Within DFT (LDA), tetragonal NpSbSe (P4/nmm, tetragonal) is found to have an electronic density of states near the Fermi level (within about 0.2 eV) of 2.363 states/eV per atom, a spin polarization around the Fermi energy of 85.63 % and a maximum atom-resolved spin moment of 3.673 Bohr magnetons.
orthorhombic Ir$_{2}$FeCr (Pmmm, orthorhombic) (+2% biaxial strain in the (001) plane) was studied in DFT-PBEsol (remark: doubtful), where its electronic density of states near the Fermi level (within about 0.2 eV) equals 1.037 states/eV per atom, its average electron speed at the Fermi level equals 3.284 10⁵ m/s, its spin polarization around the Fermi energy equals -4.22 %, its maximum atom-resolved spin moment equals 2.427 Bohr magnetons, its E$_{MCA}$ (positive: easy axis, negative: easy plane) equals -0.360 meV per atom and its magnetocrystalline anisotropy energy per unit volume (positive values favor an easy axis) equals -4.404 MJ/m³.
Within PBEsol+SOC, rock-salt ScN (Fm-3m) is found to have an electronic density of states near the Fermi level (within about 0.2 eV) of 0.029 states/eV per atom.
Within r2SCAN+SOC, hexagonal MoN (P6$_{3}$/mmc, hexagonal) is found to have an electronic density of states near the Fermi level (within about 0.2 eV) of 0.360 states/eV per atom.
Ru2Si3 (P-3m1) was studied in DFT-HSE06, where its electronic density of states near the Fermi level (within about 0.2 eV) equals 0.401 states/eV per atom.
tetragonal GaIr$_{4}$Ca$_{2}$Si$_{3}$ (P$\bar{4}$m2, tetragonal) was studied in DFT-r2SCAN, where its electronic density of states near the Fermi level (within about 0.2 eV) equals 0.367 states/eV per atom, its G$_{VRH}$ equals 57.83 GPa, its E$_{Hill}$ equals 155.1 GPa, its elastic stiffness coefficient c$_{11}$ equals 233.6 GPa, its elastic stiffness coefficient c$_{12}$ equals 122.3 GPa and its elastic stiffness coefficient c$_{13}$ equals 129.7 GPa.
HfCuSiAs (P4/nmm) (+2.25% shear strain between [001] and [100]) was studied in DFT-HSE06, where its electronic density of states near the Fermi level (within about 0.2 eV) equals 0.102 states/eV per atom.
Within DFT-HSE06, hexagonal PdYbAs (P$\bar{6}$2m, hexagonal) (at 2 GPa) (remark: doubtful: the pseudopotential, basis or grid may have caused an error) is found to have an electronic density of states near the Fermi level (within about 0.2 eV) of 0.349 states/eV per atom.
Within DFT-HSE06, monoclinic La$_{4}$PTe$_{2}$Se (P2/m, monoclinic) is found to have an electronic density of states near the Fermi level (within about 0.2 eV) of 0.375 states/eV per atom, a G$_{VRH}$ of 36.62 GPa, an E$_{Hill}$ of 92.54 GPa, a Poisson's ratio (Hill) of 0.264, a longitudinal sound speed in the polycrystalline material of 4.279 km/s and a polycrystalline transverse sound velocity of 2.425 km/s.
orthorhombic Sn$_{3}$Fe$_{2}$Mn (Cmmm, orthorhombic) was studied in DFT (LDA), where its electronic density of states near the Fermi level (within about 0.2 eV) equals 0.863 states/eV per atom, its spin polarization around the Fermi energy equals -16.62 % and its maximum atom-resolved spin moment equals 2.385 Bohr magnetons.
Within AM05, HfPd2Al (P63/mmc) is found to have an electronic density of states near the Fermi level (within about 0.2 eV) of 0.557 states/eV per atom.
orthorhombic Zr$_{2}$HfN (Immm, orthorhombic) (+1.5% biaxial strain in the (001) plane, other dimensions held) was studied in DFT-PBEsol, where its electronic density of states near the Fermi level (within about 0.2 eV) equals 0.577 states/eV per atom, its average electron speed at the Fermi level equals 3.636 10⁵ m/s, its E$_{strain}$ equals 8.829 meV per atom and its mean biaxial stress (tension positive) equals 5.376 GPa.
Within MS2, SnGe3S4 (Pmmm) is found to have an electronic density of states near the Fermi level (within about 0.2 eV) of 0.028 states/eV per atom.
Within DFT-r2SCAN, tetragonal NbTiSc$_{2}$Ge$_{2}$ (P$\bar{4}$m2, tetragonal) is found to have an electronic density of states near the Fermi level (within about 0.2 eV) of 0.724 states/eV per atom.
Within HISS, trigonal InLi$_{6}$Ba$_{2}$ (P$\bar{3}$m1, trigonal) (+3% uniaxial strain along [0001]) (remark: doubtful: the k-mesh, or the interpolation on it, may be too coarse) is found to have an electronic density of states near the Fermi level (within about 0.2 eV) of 0.402 states/eV per atom, an E$_{strain}$ of 1.025 meV per atom and a uniaxial stress σ (positive in tension) of 0.526 GPa.
Within AM05, cubic TiZr$_{3}$Se (Pm$\bar{3}$m, cubic) is found to have an electronic density of states near the Fermi level (within about 0.2 eV) of 1.056 states/eV per atom.